First-principles data

Crystal & Case & Functional & Remark & Formation energy (charge -1) [eV] \\
\hline
fluorine interstitial (F_i) in amorphous InGaZnO$_4$ & at a site where it rests at charge -1 as a fluoride ion, with F bonded to Zn at 1.96 Å, Ga at 2.00 Å, Fermi level at the conduction band minimum, against ½F2 & HISS & a learned potential made the glass; not checked against measurements; one site in one model & -4.00 \\